First-principles data

r2SCAN run on amorphous Ga-Zn oxide (Ga:Zn = 1:2), Ga atom (bonded to 4 O; 3.62 Å from the defect) at interstitial H (charge -1; as H on metal; nearest metals Zn at 1.7 Å, Ga at 1.7 Å, Zn at 2.7 Å, Zn at 3.0 Å and Zn at 3.1 Å) (remark: not checked against measurements; a learned potential made the glass; usually not the lowest form at this charge; without the cell's charged background, about 0.2 eV higher per unit of positive charge; with the core hole its sign may differ) finished: initial-state Ga 1s core-level binding energy shift relative to the Ga average in the defect-free film = 0.29 eV, ΔE_B(Ga 1s, initial state) with respect to the same site in the defect-free cell = 0.15 eV
LAK on r²SCAN geometries run on amorphous In-Ga-Zn oxide (In:Ga:Zn = 2:1:3), O atom (bonded to 2 In and 2 Zn; 3.27 Å from the defect) at an O vacancy (charge 0; the missing O was bonded to 3 In and 1 Zn; nearest metals Zn at 1.9 Å, In at 1.9 Å, In at 2.1 Å, In at 2.3 Å and Ga at 3.3 Å) (remark: such values missed their lab check; a learned potential made the glass) finished: ¹⁷O quadrupole coupling constant (C_Q) = 1.04 MHz
PBE0-D3(BJ)/SMD//B3LYP-D4 run on oxidation reaction of SiH(GeH₃)(OH)-GeH₃ (cluster representation of SiGe) at its Si–Ge bond with the aqueous H₂O₂/F⁻ system, multi-step oxidation pathway, 3 extra explicit waters, 1 mol L⁻¹ pre-associated etchant (remark: this method missed its lab check) finished: Gibbs free energy of the reactant complex relative to the separated reactants at 25 °C = 4.4 kJ mol⁻¹, Gibbs free energy of the first transition state (Si-O bond formation and H transfer) relative to the separated reactants at 25 °C = 59.1 kJ mol⁻¹, relative Gibbs energy of the intermediate adduct (25 °C, separated reactants taken as zero) = 50.3 kJ mol⁻¹, ΔG(TS2) vs. separated reactants, Ge–O bond forming, Si–Ge and O–O bonds breaking, 2 H transfers, T = 25 °C = 55.5 kJ mol⁻¹, relative Gibbs energy of the post-reaction complex (25 °C, separated reactants as zero) = -425.8 kJ mol⁻¹
HSE06 on r²SCAN geometries run on non-crystalline In-Ga oxide of metal composition In:Ga = 1:1, O atom (bonded to 1 In and 2 Ga; 3.96 Å from the defect) at an O vacancy (charge 0; the missing O was bonded to 3 In and 1 Ga; nearest metals In at 1.7 Å, In at 2.0 Å, In at 2.4 Å, Ga at 2.4 Å and Ga at 3.4 Å) (remark: such values missed their lab check; a learned potential made the glass; the sign means little, as η is near 1) finished: ¹⁷O quadrupole coupling constant (C_Q) = -4.20 MHz
HSE06 on r²SCAN geometries run on non-crystalline Ga-Zn oxide of metal composition Ga:Zn = 2:1, O atom (bonded to 2 Ga and 1 Zn at 1.81 to 2.02 Å), non-defective cell, melt-quench realization 3 (remark: such values missed their lab check; a learned potential made the glass) finished: ¹⁷O quadrupole coupling constant (C_Q) = 5.35 MHz
r2SCAN run on intact Si-O bond near the Si₄O₅N₂/Si interface on the (001) face, 1.4 Å into the amorphous Si4O5N2 from interface 1, total charge 0, reaction: among the atoms of Si-O + H2O, a step that breaks O-H and forms Si-O and O-H (remark: one path at one site in one model; a more direct path may be much lower; only H's modes are counted; not checked against measurements) finished: ΔE_ZPE‡ (forward, H) = -0.121 eV, ZPE correction to the forward barrier (D) = -0.085 eV, ZPVE correction to the reverse reaction barrier with H = -0.114 eV, ΔE_ZPE,rev (D) = -0.081 eV, reaction-energy shift from zero-point motion for ¹H = -0.006 eV, ZPE correction to the reaction energy (D) = -0.005 eV
r2SCAN run on Si vacancy with added H near the interface of pseudomorphic Si0.75Ge0.25 on Si(001), 3.4 Å on the silicon side of interface no. 1 (remark: one site in one model; a nearby site is lower; a lower state of another sort isn't counted; not checked against measurements) finished: energy gain on capture of a free H atom (positive if bound) without change of the charge state 0 = 3.10 eV, binding energy relative to an isolated H atom (positive if bound) with the Fermi level at the valence band maximum of Si₀.₇₅Ge₀.₂₅ = 3.10 eV
r²SCAN-D4/SMD//B3LYP-D4 run on OH⁻-mediated Si–Ge bond scission in the SiGe model cluster Si(SiH₃)₂(OH)-GeH₃ in water, 3 added explicit waters, c(etchant) = 1 mol/L, along the associative path (remark: this method missed its lab check; the change with temperature is unreliable; ωB97M-V's barriers for Ge and SiGe are far above those from measured etch rates) finished: log₁₀(k_TST/s⁻¹) per bond (80 °C, [etchant] = 1 M) = 4.9
HSE06-D3(BJ)//r²SCAN+rVV10 with a CCSD(T) cluster correction run on β-Si₃N₄(0001) with respective NH₂ and NH surface densities of 6.0 and 6.0 nm⁻², reaction N-H* + BEt3 → N-BEt2* + C2H6 (first ligand exchange), cell area 1.50 nm² (remark: r2SCAN+rVV10 missed its lab check on barriers) finished: activation energy from the adsorbed state = 1.75 eV, relative energy of the TS (separated reactants = 0) = 0.67 eV, reverse energy barrier from the product state before desorption = 2.50 eV, effective activation barrier E_eff (maximum height of any state above any preceding state, desorption included) = 1.75 eV
HSE06 on r²SCAN geometries run on β-Ga₂O₃:Ta (C2/m) with [Ta] = 3.2×10²¹ cm⁻³ (8.33% of the Ga sites), periodic neutral impurity centers of C_1h symmetry, 6 O in the first coordination shell, pristine r2SCAN lattice vectors, non-SOC calculation (remark: not checked against measurements; dopant states pin the Fermi level, so the carrier count is an estimate) finished: mean energy of the second-lowest majority-spin Ta d level in the conduction band above the valence band edge = 6.52 eV, minimum energy of the second-lowest majority-spin Ta d band within the conduction band, measured from the valence-band edge = 6.48 eV, E_top of the second-lowest majority-spin Ta d conduction-band level − E_VBM = 6.60 eV, electron occupancy of the next-to-lowest majority-spin Ta d level lying in the conduction band = 0.0 %, Ta character of the second-lowest majority-spin Ta d resonance in the conduction band = 72 %
B3LYP-D4/C-PCM run on first TS of the aqueous Sc(OH)F(H₂O)-NHSc(OH)₂(H₂O) + H₃PO₄ reaction (Sc-N bond breaking, cluster model of ScN), 3 further explicit waters, etchant at 1 mol/L, a path on which the metal first binds the new group; at this point: Sc-O forms finished: interatomic distance r(Sc-N) for the bond to the departing group = 2.172 Å, imaginary-mode frequency ν_i (magnitude) = 90 cm-1, interatomic distance r(Sc-O) for the developing bond = 2.970 Å, forming bond–leaving group bond angle = 74 °
HSE06 run on SiO2 on Si0.75Ge0.25(001) strained to Si, Si dangling bond (backed by two Si and one Ge, a centre of the Pb family) with added O near the interface, 0.9 Å into the Si0.75Ge0.25 from interface 1 (remark: one site in one model; the site was built around H, so may be tight; a lower structure may be missing; the passivant also bonds to other atoms; includes a wider rearrangement of the stack; not checked against measurements) finished: energy gain on capture of a free O atom (positive if bound) without change of the charge state +1 = 7.75 eV, binding energy relative to an isolated O atom (positive if bound) with the Fermi level at the valence band maximum of Si₀.₇₅Ge₀.₂₅ = 7.54 eV